DFT results

Formula & Space group & System & Theory & Wire-grid polarizer extinction ratio at 365 nm [dB] & Transmission of the wire grid at 365 nm [%] \\
\hline
LiCuO$_{2}$ & C2/m, monoclinic & gap: own, wavelength: 365, period: 100, width: 30, height: 150 & Meep, on r2SCAN+U & 19.1 & 64 \\